DFT results

gaseous VCl3(NHtBu)⁻, triplet, anion of: (tert-butylamido)trichlorovanadium by ωB97X-D3(BJ) => maximum Cl-V-N angle 114 degrees